Compound, Space group, Method, Result
LiMoO6P, No. 14, r2SCAN, mean phonon frequency (Li) 312 cm-1; mean phonon frequency (Mo) 274 cm-1; mean phonon frequency (P) 642 cm-1; mean phonon frequency (O) 501 cm-1
Ca2NiN2, I4/mmm, r2SCAN, mean phonon frequency (Ca) 213 cm-1; mean phonon frequency (Ni) 217 cm-1; mean phonon frequency (N) 443 cm-1
KZnP, P63/mmc, r2SCAN, mean phonon frequency (K) 117 cm-1; mean phonon frequency (Zn) 152 cm-1; mean phonon frequency (P) 246 cm-1
ordered Ba0.5Ca1.5Ge, No. 26, r2SCAN, mean phonon frequency (Ba) 76 cm-1; mean phonon frequency (Ca) 149 cm-1; mean phonon frequency (Ge) 115 cm-1
NiMg2F6, No. 136, r2SCAN+U, mean phonon frequency (Mg) 349 cm-1; mean phonon frequency (Ni) 238 cm-1; mean phonon frequency (F) 316 cm-1
ordered Mg0.75Hg0.25Se, No. 215, r2SCAN+rVV10, mean phonon frequency (Mg) 249 cm-1; mean phonon frequency (Hg) 60 cm-1; mean phonon frequency (Se) 138 cm-1
pyrite-type palladium pernitride, -, r2SCAN, mean phonon frequency 421 cm-1; Debye temperature of the mean phonon frequency 807 K; widest phonon gap 869 cm-1; zero point energy 78.3 meV/atom; isochoric specific heat at 298 K 0.414 J/(g K)
ordered AgGa0.5Al0.5O2, No. 164, r2SCAN, mean phonon frequency (Ag) 132 cm-1; mean phonon frequency (Ga) 244 cm-1; mean phonon frequency (Al) 396 cm-1; mean phonon frequency (O) 486 cm-1
Ba2La2CoTe2O12, R-3, r2SCAN+U, mean phonon frequency (Ba) 100 cm-1; mean phonon frequency (La) 131 cm-1; mean phonon frequency (Co) 201 cm-1; mean phonon frequency (Te) 259 cm-1; mean phonon frequency (O) 411 cm-1
α-CrPO4-type SrCo2FeP3O12, -, r2SCAN+U, mean phonon frequency (Sr) 118 cm-1; mean phonon frequency (Co) 207 cm-1; mean phonon frequency (Fe) 254 cm-1; mean phonon frequency (P) 637 cm-1; mean phonon frequency (O) 512 cm-1
Bi2Ag4O5, No. 52, r2SCAN, mean phonon frequency (Ag) 103 cm-1; mean phonon frequency (Bi) 105 cm-1; mean phonon frequency (O) 372 cm-1
SrAl2Te2Se2, Cccm, r2SCAN+rVV10, mean phonon frequency (Sr) 87 cm-1; mean phonon frequency (Al) 298 cm-1; mean phonon frequency (Te) 105 cm-1; mean phonon frequency (Se) 132 cm-1
LiNbO3-type magnesium titanate, No. 161, r2SCAN, mean phonon frequency (Mg) 326 cm-1; mean phonon frequency (Ti) 331 cm-1; mean phonon frequency (O) 450 cm-1
Ag2BaGeSe2S2, No. 5, r2SCAN+rVV10, mean phonon frequency (Ag) 72 cm-1; mean phonon frequency (Ba) 80 cm-1; mean phonon frequency (Ge) 207 cm-1; mean phonon frequency (Se) 140 cm-1; mean phonon frequency (S) 230 cm-1
Sr6YCrB6O18, No. 148, r2SCAN+U, mean phonon frequency (Sr) 137 cm-1; mean phonon frequency (Y) 186 cm-1; mean phonon frequency (Cr) 321 cm-1; mean phonon frequency (B) 900 cm-1; mean phonon frequency (O) 473 cm-1
NiAs-type cobalt(II) selenide, -, r2SCAN, mean phonon frequency (Co) 158 cm-1; mean phonon frequency (Se) 144 cm-1
ordered Mg0.9375Zn0.0625O, No. 123, r2SCAN, mean phonon frequency (Mg) 351 cm-1; mean phonon frequency (Zn) 185 cm-1; mean phonon frequency (O) 446 cm-1
ScNiSr3O6, No. 15, r2SCAN+U, mean phonon frequency (Sr) 149 cm-1; mean phonon frequency (Ni) 295 cm-1; mean phonon frequency (Sc) 298 cm-1; mean phonon frequency (O) 381 cm-1
SrBOF3, No. 14, r2SCAN, mean phonon frequency (Sr) 125 cm-1; mean phonon frequency (B) 888 cm-1; mean phonon frequency (O) 605 cm-1; mean phonon frequency (F) 319 cm-1
NaGeNbO5, P21/c, r2SCAN, mean phonon frequency (Na) 165 cm-1; mean phonon frequency (Ge) 300 cm-1; mean phonon frequency (Nb) 256 cm-1; mean phonon frequency (O) 454 cm-1
UCsO3Cl, No. 11, r2SCAN, mean phonon frequency (Cs) 59 cm-1; mean phonon frequency (U) 145 cm-1; mean phonon frequency (O) 393 cm-1; mean phonon frequency (Cl) 135 cm-1
Na5AmO6, C2/m, r2SCAN, mean phonon frequency (Na) 210 cm-1; mean phonon frequency (Am) 176 cm-1; mean phonon frequency (O) 390 cm-1
ordered Mg0.5Hg0.25Cd0.25Se, No. 121, r2SCAN+rVV10, mean phonon frequency (Mg) 248 cm-1; mean phonon frequency (Hg) 59 cm-1; mean phonon frequency (Cd) 100 cm-1; mean phonon frequency (Se) 141 cm-1
Li2SeO4·H2O, No. 4, r2SCAN, mean phonon frequency (Li) 418 cm-1; mean phonon frequency (H) 1684 cm-1; mean phonon frequency (Se) 334 cm-1; mean phonon frequency (O) 433 cm-1
Sr6ScCrB6O18, No. 148, r2SCAN+U, mean phonon frequency (Sr) 140 cm-1; mean phonon frequency (Sc) 274 cm-1; mean phonon frequency (Cr) 328 cm-1; mean phonon frequency (B) 897 cm-1; mean phonon frequency (O) 478 cm-1
calcium titanate-type magnesium aluminate, -, r2SCAN, mean phonon frequency (Mg) 308 cm-1; mean phonon frequency (Al) 431 cm-1; mean phonon frequency (O) 513 cm-1
Sr2GaSbO6, I4/m, r2SCAN, mean phonon frequency (Sr) 137 cm-1; mean phonon frequency (Ga) 229 cm-1; mean phonon frequency (Sb) 256 cm-1; mean phonon frequency (O) 407 cm-1
Ba2SnOF6, Cc, r2SCAN, mean phonon frequency (Ba) 99 cm-1; mean phonon frequency (Sn) 223 cm-1; mean phonon frequency (O) 463 cm-1; mean phonon frequency (F) 252 cm-1
InScTe3, No. 36, r2SCAN+rVV10, mean phonon frequency (Sc) 176 cm-1; mean phonon frequency (In) 115 cm-1; mean phonon frequency (Te) 98 cm-1
W2ZnCuO8, No. 1, r2SCAN, mean phonon frequency (Cu) 193 cm-1; mean phonon frequency (Zn) 168 cm-1; mean phonon frequency (W) 194 cm-1; mean phonon frequency (O) 476 cm-1
CrSr3N3, No. 176, r2SCAN, mean phonon frequency (Sr) 124 cm-1; mean phonon frequency (Cr) 348 cm-1; mean phonon frequency (N) 432 cm-1
SnZnCu2Te2Se2, No. 5, r2SCAN+rVV10, mean phonon frequency 133 cm-1; Debye temperature of the mean phonon frequency 255 K; widest phonon gap 0 cm-1; zero point energy 24.7 meV/atom; isochoric specific heat at 298 K 0.265 J/(g K)